First-principles data

Q: What does r2SCAN give for Ag$_3$CuTi$_2$ (P-6m2)?
A: The a is 4.557 angstrom, the cell parameter along the c axis is 5.327 angstrom, the mass per unit volume is 8.368 g/cm^3, the mean distance to the closest neighbouring atom is 2.602 angstrom, the minimum distance from Cu to its nearest neighbors is 2.631 angstrom and the longest center-to-vertex distance in the Cu coordination polyhedron is 2.922 angstrom.

Q: What does PBE0-1/3 give for AlGaSSe$_2$ (Cc) (-3% equibiaxial strain in (001))?
A: The volume per atom is 23.0 Å³ per atom.

Task: estimate the PBEsol result for Be$_4$MgS$_2$Se$_3$ (Imm2) (remark: doubtful).
Answer: m$_h$* (harmonic average over directions) 0.721 mₑ

Q: What does r2SCAN give for Mg3Cu2Sn (P4/mmm)?
A: The near-Fermi-level density of states (DOS, window half-width ≈ 0.2 eV) is 0.297 states/eV per atom.

Q: What does HSE06 give for HgMgSe$_2$ (Pmc2$_1$) (+3.6% equibiaxial strain in (001))?
A: The calculated lowest direct bandgap is 1.382 eV, the E$_{strained}$ − E$_{unstrained}$ is 18.20 meV atom⁻¹ and the mean in-plane normal stress in the tension-positive convention is 2.808 GPa.

Task: estimate the r²SCAN+D3(BJ) result for LaNaOSe (P4/nmm) (at the lattice parameters of LaAgOSe).
Answer: lowest ω$_{opt}$(Γ) (< 0 if imaginary) 77.79 cm-1, direction-averaged optical dielectric constant 4.972, static refractive index n(0) averaged over directions 2.230 and signed birefringence (n$_ε$ − n$_ω$) -0.108

Task: estimate the HSE06 result for Li$_3$SbSe$_4$ (I-42m).
Answer: calculated E$_{gap}$ 2.44 eV

Q: What does r2SCAN give for N$_2$Sc$_3$ (P-3m1) (+0.5% equibiaxial strain in (0001))?
A: The near-Fermi-level density of states (DOS, window half-width ≈ 0.2 eV) is 0.323 states/eV per atom, the E$_{strained}$ − E$_{unstrained}$ is 0.811 meV atom⁻¹ and the mean in-plane normal stress in the tension-positive convention is 1.810 GPa.